First-principles data

| Formula | Space group | Case | Functional | Remark | γ_surf [J/m^2] |
|---|---|---|---|---|---|
| SnCdO3 | C2/m, monoclinic | (001) surface plane, 21.1 Å thick | LAK | doubtful: it includes the strain energy of another functional's geometry | 1.12 |
| InGa2P3 | P63mc | (10-10) surface, 10.2 Å film | PET-OMAD-S (machine-learned potential) | - | 0.64 |
| IrTaSi | Pnma, orthorhombic | (010) surface plane, 3.8 Å thick | r²SCAN | doubtful: it includes the strain energy of another functional's geometry | 2.68 |
| Mg2SnZn3S3Se3 | P31m | (10-10) surface, 18.1 Å film | DFT-LDA | doubtful: it includes the strain energy of another functional's geometry | 0.35 |
| Cd2AsBr | P3m1 | (11-20) surface, 4.4 Å film | PET-OMat-S (machine-learned potential) | - | 0.09 |
| TiCs2Cl4Br2 | Imm2, orthorhombic | (110) surface plane, 6.0 Å thick | GGA-PBEsol | - | 0.07 |
| NiSiAs | F-43m, cubic | (110) surface plane, 7.9 Å thick | r²SCAN | doubtful: it includes the strain energy of another functional's geometry | 0.57 |
| W2VCN2 | Amm2, orthorhombic | (010) surface plane, 7.1 Å thick | PET-OMat-S (machine-learned potential) | - | 2.57 |
| TiGe2O6 | C2, monoclinic | (001) surface plane, 5.8 Å thick | GGA-PBEsol | - | 1.47 |
| TiSiC2 | R3m, rhombohedral | (11-20) surface plane, 7.9 Å thick | DFT-LDA | doubtful: it includes the strain energy of another functional's geometry | 2.38 |
| NaNO2 | Imm2, orthorhombic | (110) surface plane, 14.8 Å thick | PET-MAD-S 1.6 (machine-learned potential) | - | 0.17 |
| ZrN | P63/mmc, hexagonal | (10-10) surface plane, 5.5 Å thick | r²SCAN | doubtful: it includes the strain energy of another functional's geometry | 2.12 |